Computed values

Task: estimate the r²SCAN+rVV10 result for BiNiNbO<sub>5</sub> (Pm, no. 6).
Answer: E<sub>f</sub> -1.88 eV per atom

Task: estimate the r2SCAN result for K<sub>2</sub>Ra (P6<sub>3</sub>/mmc, no. 194).
Answer: E<sub>f</sub> 0.07 eV per atom

Task: estimate the HSE06 result for Li<sub>5</sub>Al<sub>3</sub>Si<sub>2</sub>P<sub>2</sub> (P4<sub>2</sub>/nmc, no. 137).
Answer: E<sub>f</sub> -0.52 eV per atom

Q: What does r²SCAN+rVV10 give for CsCuCdS<sub>2</sub> (I-4m2, no. 119)?
A: The E<sub>f</sub> is -0.84 eV per atom.

Task: estimate the r2SCAN result for Gd(CN<sub>2</sub>)F (Cmcm, no. 63).
Answer: E<sub>f</sub> -1.82 eV per atom

Task: estimate the r2SCAN result for Pb2MgWO6 (R3).
Answer: E<sub>f</sub> -2.10 eV per atom

Task: estimate the r2SCAN result for CaPdHg<sub>2</sub> (Fm-3m, no. 225).
Answer: E<sub>f</sub> -0.47 eV per atom

Q: What does r²SCAN+rVV10 give for lithium zinc bromide (Li<sub>2</sub>ZnBr<sub>4</sub>) (Pmn2<sub>1</sub>, no. 31)?
A: The E<sub>f</sub> is -1.41 eV per atom.

Task: estimate the r²SCAN+rVV10 result for MgHgCd<sub>2</sub>Te<sub>4</sub> (C2, no. 5).
Answer: E<sub>f</sub> -0.45 eV per atom

Q: What does r2SCAN give for BiB3O6 (R3)?
A: The E<sub>f</sub> is -2.26 eV per atom.

Q: What does r²SCAN+rVV10 give for Ca<sub>3</sub>SnF<sub>4</sub> (P4/mmm, no. 123)?
A: The E<sub>f</sub> is -3.38 eV per atom.

Q: What does r2SCAN give for CaBe<sub>2</sub>As<sub>2</sub> (P-3m1, no. 164)?
A: The E<sub>f</sub> is -0.76 eV per atom.